First-principles data

the reaction N(CH3)3* → CH3N(CH2)CH3* + H* on Rh(111) / r2SCAN+rVV10//rev-vdW-DF2 (remark: not checked against measurements; the slab's lower magnetic state isn't used) / ΔE$_{rxn}$ (species adsorbed separately) -0.23 eV